Computed values

Task: estimate the r²SCAN-D4/SMD//B3LYP-D4 result for the aqueous cleavage of the Si-O bond of Si(OH)2F-OSi(OH)3 (a cluster model of SiO2) by H2O2 (keeping its O-O bond) (3 further explicit waters, etchant at 1 mol/L, associative path) (remark: this method missed its lab check; the change with temperature is unreliable).
Answer: log10 of the Eyring rate constant per bond (s⁻¹) at 80 °C and 1 M etchant 0.8

Task: estimate the PBE0-D3(BJ)/SMD//B3LYP-D4 result for the breaking of the In-Sb bond in a cluster model of InSb, In(OH)2(H2O)-SbH2, on reaction with HBr in the aqueous phase (3 further explicit waters, etchant at 1 mol/L, its parts already together, direct path with no adduct) (remark: this method missed its lab check; the change with temperature is unreliable; a lower path may exist; the metal has fewer neighbors than in many solids, so may react far more easily than its film; the metal may hold too few waters; ωB97M-V's barriers on metals are below measured ones).
Answer: base-10 logarithm of the per-bond Eyring rate in s⁻¹ at 80 °C and a pre-associated etchant concentration of 1 mol L⁻¹ -8.6

Q: What does ωB97M-V/C-PCM//B3LYP-D4 give for the cleavage of the Y–O bond by aqueous HF2⁻ in the Y(OH)F(H2O)-OY(OH)2(H2O) cluster model of Y2O3 (3 further explicit waters, etchant at 1 mol/L, a path on which the metal first binds the new group) (remark: this method missed its lab check; the change with temperature is unreliable; rough, as its top isn't a saddle; the metal has fewer neighbors than in many solids, so may react far more easily than its film; the metal may hold too few waters; ωB97M-V's barriers on metals are below measured ones; forms with a further bridge, which can be much lower, were left out)?
A: The log10 of the Eyring rate constant per bond (s⁻¹) at 80 °C and 1 M etchant is 2.3.

Q: What does LC-ωPBE-D3(BJ)/SMD//B3LYP-D4 give for the aqueous cleavage of the Y-O bond of Y(OH)2(H2O)-OY(OH)2(H2O) (a cluster model of Y2O3) by H3PO4 (3 further explicit waters, etchant at 1 mol/L, a path on which the metal first binds the new group) (remark: this method missed its lab check; the change with temperature is unreliable; the metal has fewer neighbors than in many solids, so may react far more easily than its film; the metal may hold too few waters; ωB97M-V's barriers on metals are below measured ones; forms with a further bridge, which can be much lower, were left out)?
A: The log10 of the Eyring rate constant per bond (s⁻¹) at 80 °C and 1 M etchant is 5.7 and the log10 of the Eyring rate constant per bond (s⁻¹) at 160 °C and 1 M etchant is 6.9.

Task: estimate the LC-ωPBE-D3(BJ)/SMD//B3LYP-D4 result for the aqueous cleavage of the Si-O bond of Si(OH)3-OSi(OH)3 (a cluster model of SiO2) by HF (3 further explicit waters, etchant at 1 mol/L, associative path) (remark: this method missed its lab check; the change with temperature is unreliable).
Answer: log10 of the Eyring rate constant per bond (s⁻¹) at 80 °C and 1 M etchant 2.3

Task: estimate the ωB97M-V/C-PCM//B3LYP-D4 result for the aqueous cleavage of the Si-H bond of Si(OH)3-H by OH⁻ (3 further explicit waters, etchant at 1 mol/L, associative path) (remark: this method missed its lab check; the change with temperature is unreliable).
Answer: log10 of the Eyring rate constant per bond (s⁻¹) at 80 °C and 1 M etchant 6.0

Q: What does PBE0-D3(BJ)/SMD//B3LYP-D4 give for NH3-mediated W–O bond hydrolysis in WO2(OH)–OWO2OH (WO3 cluster model) in water (3 further explicit waters, etchant at 1 mol/L, hydrolysis) (remark: this method missed its lab check; the change with temperature is unreliable; the metal has fewer neighbors than in many solids, so may react far more easily than its film; the metal may hold too few waters; ωB97M-V's barriers on metals are below measured ones; forms with a further bridge, which can be much lower, were left out)?
A: The log10 of the Eyring rate constant per bond (s⁻¹) at 80 °C and 1 M etchant is 7.3.

Q: What does DLPNO-CCSD(T)/CBS//B3LYP-D4 plus ωB97M-V/SMD solvation give for Si(OH)3-SiH3 + 2 HF (aqueous Si–Si cleavage, Si cluster model) (3 further explicit waters, etchant at 1 mol/L, its parts already together, associative path) (remark: this method missed its lab check; the change with temperature is unreliable)?
A: The base-10 logarithm of the per-bond Eyring rate in s⁻¹ at 80 °C and a pre-associated etchant concentration of 1 mol L⁻¹ is -1.6.